A Ga atom (bonded to 4 O; 3.11 Å from the defect) at interstitial H (charge -1; as a hydroxyl; nearest metals Ga at 2.4 Å, Zn at 2.5 Å, Zn at 3.1 Å, Ga at 3.1 Å and Zn at 3.2 Å) in amorphous Ga-Zn oxide (Ga:Zn = 2:1) was studied in LAK on r2SCAN geometries (remark: such values missed their lab check; a learned potential made the glass; it may ionize in a larger cell; metals trap two of the electrons; the sign means little, as η is near 1), where its ⁷¹Ga NMR quadrupolar coupling parameter C_Q equals -20.5 MHz. The Cl interstitial in cubic BAs (space group F-43m, no. 216) (q = +1, n_def = 1 × 10²⁰ cm⁻³, no scattering by free carriers) was studied in r2SCAN + T-matrix and Boltzmann transport (remark: this method missed its lab check on dopants that give free carriers; rough, as an atom is too loosely held to be harmonic), where its ⟨τph-def⁻¹⟩ at 1.5 THz equals 0.99 ns⁻¹, its ⟨τph-def⁻¹⟩ at 2 THz equals 110 ns⁻¹, its ⟨τph-def⁻¹⟩ at 3 THz equals 6.7 ns⁻¹, its ⟨τph-def⁻¹⟩ at 4 THz equals 58 ns⁻¹, its ⟨τph-def⁻¹⟩ at 6 THz equals 65 ns⁻¹ and its ⟨τph-def⁻¹⟩ at 8 THz equals 65 ns⁻¹. A P monovacancy neighboring N at the P position in GaP (C1-symmetric defect with net charge +1) was studied in RPBE at r2SCAN's lattice, where its d_min(N–Ga) at the defect (64-atom host supercell, 1 k-point) equals 1.966 Å. Within HSE, Ni at the Zn position in ZnO (charge 0, spin 1, about Cs symmetry, nucleus: O with 4 Zn at 1.97 to 1.98 Å, 4.95 Å from the atom with the most spin) is found to have a ¹⁷O Fermi contact term of -0.72 MHz, an anisotropic part b of the ¹⁷O hyperfine interaction (A∥ = a_iso + 2b) of -0.20 MHz, a ¹⁷O quadrupolar coupling constant CQ of -0.09 MHz, a ∫(ρ↑ − ρ↓) dV over the atom's Voronoi cell of 0.002 electrons and a Np↑ − Np↓ in the atom's PAW sphere of 0.001 electrons. Within LAK on r2SCAN geometries, InAlP2(P-4m2):Se_P 1.56%, 3.4×10²⁰ cm⁻³ (long-range-ordered alloy, regularly spaced neutral dopants, constrained to the pristine r2SCAN cell, no SO coupling) (remark: not checked against measurements) is found to have a Fermi energy measured from the bottom of the conduction band for rigid filling of the undoped host bands with as many electrons of 0.172 eV and a g(EF) of the undoped host in the rigid-band model at equal electron concentration of 3.7e+21 per eV per cm³. Within HSE, N_O defect near the interface between amorphous SiO2 and the amorphous InGaZnO4 beneath it (3.0 Å into the amorphous InGaZnO4 from interface 1, at a site bonded to 1 Ga + 1 In + 2 Zn, Fermi level at the VBM of amorphous InGaZnO4, against N2 molecules and O2 molecules) (remark: one site in one model; not converged with the cell's size; not checked against measurements) is found to have a formation energy (q = 0) of 4.88 eV. A Ga atom (bonded to 4 O; 3.14 Å from the defect) at an O vacancy holding one H (charge -1; as H on metal; the missing O was bonded to 1 In and 3 Ga; nearest metals Ga at 1.8 Å, Ga at 2.0 Å, In at 2.5 Å, Ga at 2.5 Å and Ga at 3.1 Å) in amorphous In-Ga-Zn oxide (In:Ga:Zn = 1:4:1) was studied in HSE06 on r2SCAN geometries (remark: such values missed their lab check; a learned potential made the glass; metals trap two of the electrons, and in HSE06 such forms are almost never as stable as charge +1), where its ⁷¹Ga NMR quadrupolar coupling parameter C_Q equals 23.4 MHz. Within HSE06 on r2SCAN geometries, a Ga atom (bonded to 4 O; 3.72 Å from the defect) at an O vacancy (charge 0; the missing O was bonded to 3 In and 1 Ga; nearest metals Ga at 1.6 Å, In at 2.0 Å, In at 2.3 Å, In at 2.7 Å and Ga at 3.4 Å) in indium gallium oxide (amorphous, 3 In per 1 Ga) (remark: such values missed their lab check; a learned potential made the glass; it may ionize in a larger cell; the sign means little, as η is near 1) is found to have a ⁷¹Ga NMR quadrupolar coupling parameter C_Q of -9.8 MHz. Within r²SCAN, Nb (space group Im-3m, no. 229) ((110)[001] shear loading, all other σij = 0) (remark: the structure may change to another form before the highest stress; past the first instability in r2SCAN) is found to have a volumetric strain at a shear strain of 35% of 3.1 %, a volumetric strain at a shear strain of 38.5% of 3.8 %, a volumetric strain at a shear strain of 40.2% of 4.0 % and a volumetric strain at a shear strain of 42% of 4.4 %. Within DFT-LDA, polar orthorhombic (Pca21) ZrO2 with La on 6.25% of the cation sites and W on 3.12% of the cation sites (stress-free, one quasi-random Zr29La2WO64 cell, uniform polarization reversal with the polar and spacer layers swapping roles) (remark: not checked against measurements) is found to have an energy barrier to polarisation reversal, ΔEb of 25.3 meV per formula unit, an energy difference between the reversed and initial states at fixed dopant positions of 1.8 meV per formula unit and a c-axis spontaneous polarization, half the polarization change on switching of 54.1 μC cm⁻². An O atom (bonded to 3 Al at 1.76 to 1.94 Å; 5.4 Å from the defect's centre; 2.9 Å into the amorphous Al2O3 from the interface at the Si face (0001) of 4H-SiC) at interstitial H (charge +1; 4.0 Å into the amorphous Al2O3 from the interface at the Si face (0001) of 4H-SiC) in a stack of Al2O3/4H-SiC(0001) was studied in PBEsol ΔSCF on HSE06 geometries (remark: atoms' shifts narrowly missed their lab check; one small model of the interface), where its ΔEB(O 1s) referenced to the average line position inside the a-Al2O3 layer without the defect equals -0.37 eV, its oxygen 1s chemical shift excluding final-state screening, referred to the average photoemission line inside the amorphous Al2O3 film without the defect equals -0.13 eV and its total minus initial-state O 1s BE shift, both measured from the mean line inside the amorphous Al2O3 with the defect absent equals -0.24 eV. Within DD-PBE0 on HSE06 geometries, Zn at the Al position neighboring F at the O position in α-Al2O3 (charge +1, spin 1/2, about C1 symmetry, nucleus: Zn with 4 O at 1.88 to 2.17 Å, part of the defect, 2.4 Å from the atom with the most spin) (remark: the isotropic part lacks core polarization) is found to have a ⁶⁷Zn Fermi contact parameter a of -19.8 MHz and a ⁶⁷Zn anisotropic hyperfine constant b (A∥ = a + 2b) of -2.44 MHz.